Simulation summary

Cu$_{12}$Sn$_3$Sb (Pmm2, #25), +1.5% biaxial strain in the (001) plane | PBE | volume 14.9 A^3/atom